Calculations on LiZnC12 (space group P6/mmm) with DFT (r2SCAN) (remark: doubtful: it relaxed to a cell whose proportions differ from the given one's by over 8%) yield a near-Fermi-level density of states (DOS, window half-width ≈ 0.4 eV) of 0.126 states/eV per atom.